Computed values

## Ni2Al in I4/mmm, on the lattice of Pt2Al
r2SCAN results
lowest zone-center optical phonon frequency (negative if imaginary): 90.32 cm^-1
300 K lattice-scattering resistivity in the basal plane: 15.68 μΩ·cm
ρ_c (phonon-limited, 300 K): 17.40 μΩ·cm
dimensionless electron–phonon coupling λ_el-ph: 0.333
electron mean free path (EMFP) at 300 K: 6.088 nm

## TiMo3S6Te2 in No. 156
rVV10 results
lowest zone-center optical phonon frequency (negative if imaginary): 14.34 cm^-1

## MgCuO2 in No. 67, under uniaxial strain of +3% in the [010] direction
r2SCAN results
lowest zone-center optical phonon frequency (negative if imaginary): 55.42 cm^-1

## ordered Hg0.5Cd0.5Se0.25Te0.75 in No. 38
PET-OMat-S (machine-learned potential) results
lowest zone-center optical phonon frequency (negative if imaginary): 18.77 cm^-1
average lattice thermal conductivity at 300 K: 1.017 W/(m·K)
direction-averaged lattice contribution to the thermal conductivity at 300 K with every element isotopically pure: 1.020 W/(m·K)

## CdI2-type silicon disulfide, under uniaxial strain of +2.25% in the [11-20] direction
r²SCAN+D3(BJ) results
lowest zone-center optical phonon frequency (negative if imaginary): 236.3 cm^-1

## InGaTe3 in No. 36, uniaxial strain ∥ [100]: +4.5%, transverse dimensions constant
r²SCAN+D3(BJ) results
lowest zone-center optical phonon frequency (negative if imaginary): 21.63 cm^-1

## ordered Zn0.5Hg0.5S in No. 31, +1.5% biaxial strain parallel to (001)
HSE06 results
lowest zone-center optical phonon frequency (negative if imaginary): 22.46 cm^-1

## SrCa2Ga4 in No. 71, +3.6% biaxial strain parallel to (001)
r2SCAN results
lowest zone-center optical phonon frequency (negative if imaginary): 64.32 cm^-1

## Ni4AuSn3 in No. 123
PBEsol results
lowest zone-center optical phonon frequency (negative if imaginary): -28.10 cm^-1

## La2GaSbTe6 in No. 8
r²SCAN+D3(BJ) results
lowest zone-center optical phonon frequency (negative if imaginary): 19.08 cm^-1

## Ag2Ga2STe3 in C2
HSE06 results
lowest zone-center optical phonon frequency (negative if imaginary): 33.00 cm^-1

## CuMn2SnO6 in R3
PBEsol results
lowest zone-center optical phonon frequency (negative if imaginary): 61.24 cm^-1